First-principles data

| crystal | system | functional | remark | net Bader charge per area of the lower Mo3Si [e/nm²] | net Bader charge per area of the TiN [e/nm²] | net Bader charge per area of the upper Mo3Si [e/nm²] |
|---|---|---|---|---|---|---|
| Mo-terminated A15 Mo3Si(001) / 7 atomic planes of N-terminated rock-salt TiN(111) / Mo-terminated A15 Mo3Si(001) junction | listed bottom to top, 3:10:3 surface-cell match, strain ≤ 3.9%, close-packed rows parallel | r2SCAN | an idealized interface; a lower structure may exist | 9.5 | -19.2 | 9.6 |